Computed values

monoclinic Y5TeSe4 [C2/m] by G0W0 from r2SCAN -> lifetime of electrons at 2 eV by G0W0 4.2 fs, inelastic mean free path of electrons at 2 eV by G0W0 1.7 nm, inelastic mean free path of electrons at 5 eV by G0W0 0.6 nm, lifetime of holes at 2 eV by G0W0 2.5 fs, inelastic mean free path of holes at 2 eV by G0W0 1.04 nm
tetragonal Ag2GaAlS4 [I-4] by a model fitted to full electron-phonon transport (PBEsol, on bands fitted to HSE06's) -> best power factor with electrons, as a mean over directions, by a model fitted to full matrix elements 4.9 μW/(cm K²)